According to learned potential, on a structure that it relaxed and DFT didn't, trigonal Cu₂Rh(01-11) surface (P-3m1, no. 164) has a H adsorption energy from a machine-learned potential (geometry optimized with that potential, not DFT) of -0.59 eV, a CO adsorption energy from a machine learning potential (structure relaxed with that potential, not DFT) of -1.82 eV and a machine-learning force field (MLFF) ΔE_ads(H) − ΔE_ads(CO) after MLFF relaxation with no DFT refinement of 1.23 eV. According to learned potential, on a structure that it relaxed and DFT didn't, the (100) surface of GaNb4Se8 (F-43m) (slab: large) has a H adsorption energy from a machine-learned potential (geometry optimized with that potential, not DFT) of 0.28 eV. At the learned potential, on a structure that it relaxed and DFT didn't level, monoclinic AuSbTe(100) surface (C2/m, no. 12) shows a H adsorption energy from a machine-learned potential (geometry optimized with that potential, not DFT) of 0.34 eV.